Simulation summary

r²SCAN run on pyrite-type ZnSe2 (No. 205) finished: electronic part of the relative permittivity at the r²SCAN level = 10.36